Calculated properties

Task: estimate the r2SCAN+rVV10//rev-vdW-DF2 result for cleavage of AlH(CH3)* into AlH* and CH3* on γ-TiAl(110) terminated by Al (remark: this method puts whole depositions too far uphill; the slab's lower magnetic state isn't used).
Answer: reaction energy E_rxn, non-interacting separate adsorbates 0.49 eV

Task: estimate the optB88-vdW//r2SCAN+rVV10 result for the reaction Hf(NMe2)4 → C8H23HfN4* + H* (by C-H scission; Hf(NMe2)4 = tetrakis(dimethylamido)hafnium) at a full inhibitor layer of bis(dimethylamino)dimethylsilane (bound by SiMe2(NMe2)2 → SiC4H12N* + C2H6N*; 1.3 per nm²) on bare C54-TiSi2(001) (1.57 nm² cell) (remark: not checked against measurements; a product has no bond to the surface, and might desorb; the slab has a lower form).
Answer: reaction energy to the adsorbed products, relative to the separated reactants 0.55 eV

Task: estimate the rev-vdW-DF2 result for the reaction of adsorbed AlH3Cl with adsorbed MoCl3 to form adsorbed MoHCl3 and AlH2Cl on Mo(110) (remark: this method puts whole depositions too far uphill; a bond is so stretched that an adsorbate may be little more than its pieces).
Answer: reaction energy E_rxn, non-interacting separate adsorbates -1.02 eV

Q: What does RPBE//rev-vdW-DF2 give for the H-transfer step from adsorbed CH3CHCH2 to the Ni(111) surface, CH3CHCH2* → CH2CHCH2* + H* (remark: not checked against measurements)?
A: The reaction energy E_rxn, non-interacting separate adsorbates is 0.08 eV.

Q: What does r2SCAN+rVV10//rev-vdW-DF2 give for the H-transfer step from adsorbed CH3C(CH2)C(CH2)CH2 to the Ru(10-15) surface, CH3C(CH2)C(CH2)CH2* → CH3C(CH)C(CH2)CH2* + H* (remark: not checked against measurements)?
A: The reaction energy E_rxn, non-interacting separate adsorbates is -0.16 eV.

Task: estimate the r2SCAN+rVV10 result for the reaction N-H* + MoCl5 → N-MoCl4* + HCl at a full inhibitor layer of 1,2,4-triazole (bound by triazole + NH2* → C2H2N3* + NH3; 3.4 per nm²), less one molecule per cell, on amorphous Si3N4 with 4.3 NH2 and 4.3 NH per nm² (1.16 nm² cell) (remark: not checked against measurements; its edge-sharing tetrahedra may be unusually reactive; one patch of a glass that a learned potential made; the slab has a lower form).
Answer: reaction energy to the adsorbed products, relative to the separated reactants -0.42 eV and E(separated products) − E(separated reactants) -0.17 eV

Q: What does rev-vdW-DF2 give for dissociation of adsorbed CH3 into CH2* and H* on Si-terminated Mo3Si(110) (remark: not checked against measurements)?
A: The reaction energy E_rxn, non-interacting separate adsorbates is 0.63 eV.

Task: estimate the rev-vdW-DF2 on r2SCAN+rVV10 geometries result for the reaction Al-O + H2 → Al-H + H-O of one molecule with one Al-O bond in amorphous-phase Al2O3 (lowest obtained in a survey of bonds of the same type) (remark: the same calculation in r2SCAN+rVV10 missed its lab check on reaction energies; a learned potential made the glass; the search is unsure in glasses with a metal; includes a lasting rearrangement of the glass).
Answer: ΔE_rxn (vs. free molecule + empty glass, negative = favourable) 0.49 eV